Simulation summary

- KGeClF2 (space group #11): r2SCAN shifted to the HSE06 gap n(589 nm, E ⊥ ab) 1.58, refractive index along the b axis at 589 nm 1.66, na(589 nm) 1.88